crystal & system & method & remark & result \\
\hline
elementary step CCC(C)O* + * → CCO* + C2* on Mo(321) & - & optB88-vdW//rev-vdW-DF2 & not checked against measurements & reaction energy (each species adsorbed separately) -0.48 eV \\
the reaction Ru(CH3C(CH)C(CH2)CH3)(CO)3* → Ru(CO)3* + CH3C(CH)C(CH2)CH3* on Ru(0001) & - & r²SCAN+rVV10//rev-vdW-DF2 & this method puts whole depositions too far uphill & reaction energy (each species adsorbed separately) -0.69 eV \\
dehydrated surface of amorphous SiO$_{2}$ bearing strained, exposed Si centers and 1.4 free OH groups per square nanometer & reaction RuO4 → RuO4* (with its Ru=O added across a bond of the surface's Si, which opens), 1.45 nm² supercell & HSE06-D3(BJ)//r²SCAN+rVV10 & not checked against measurements; its electronic state is in doubt; one patch of a glass that a learned potential made; the slab has a lower form & reaction energy (from the separated reactants to the adsorbed products) -0.92 eV \\
dissociation of adsorbed CH$_{2}$CH(O)CHC into adsorbed CHCH(O)CHC and H on Ir(111) & - & rev-vdW-DF2 & not checked against measurements & reaction energy (each species adsorbed separately) 0.37 eV \\